First-principles data

DFT-r2SCAN predicts that La₂Pt₄In₃Ge [P4̄m2, no. 115] has a formation energy of -0.87 eV/atom.

DFT-r2SCAN gives Pd₃BiAs [Immm, no. 71] a formation energy of -0.29 eV/atom.

r2SCAN+rVV10 gives Cs2PbCuCl5 [Cmc21] a formation energy of -1.66 eV/atom.

DFT-r2SCAN gives La₈Sn₂Si [C2/m, no. 12] a formation energy of -0.52 eV/atom.

DFT-r2SCAN gives Ca₄Pt₂Cu [R3̄m, no. 166] a formation energy of -0.64 eV/atom.

DFT-r2SCAN gives ZrTiZnAl [P4mm, no. 99] a formation energy of -0.34 eV/atom.

r2SCAN+U gives Na₂Li₂NiF₆ [P3̄1m, no. 162] a formation energy of -2.84 eV/atom.

DFT-r2SCAN gives ZrO₂ [Pbca, no. 61] a formation energy of -3.68 eV/atom. In experiments on ZrO2 (monoclinic, P21/c), the formation enthalpy is -258.5 kcal/mol (298 K).